{"compound": "SiHCl3 on nickel-terminated δ-Ni2Si(100) (axes b < a < c) with a pre-existing CO coverage of 5.7 per nm²", "system": "in-plane cell area 1.05 nm²", "method": "rev-vdW-DF2", "remark": "the layer rearranges into a higher form than its reference, and a lower one may exist; it may split as it lands", "d_min(Si–Ni), adsorbate Si to surface Ni [angstrom]": 2.26, "d_min(H–Ni), adsorbate H to surface Ni [angstrom]": 1.50, "maximum Cl–Si bond distance in the adsorbate [angstrom]": 2.10, "Si-H bond length of the adsorbed species [angstrom]": 1.81}
{"compound": "SiH4 on Ni/Si-terminated NiSi(111) with 1.9 dmap nm⁻² preadsorbed", "system": "1.54 nm² cell, dmap: 1-dimethylamino-2-propoxide", "method": "rev-vdW-DF2", "remark": "an adsorbed state may be short-lived; the layer has a lower arrangement that the search missed", "d_min(Si–Ni), adsorbate Si to surface Ni [angstrom]": 2.31, "shortest Si-Si bond length at the adsorbate/surface interface [angstrom]": 2.79, "d_min(H–Ni), adsorbate H to surface Ni [angstrom]": 1.52, "maximum Si–H bond distance in the adsorbate [angstrom]": 1.90}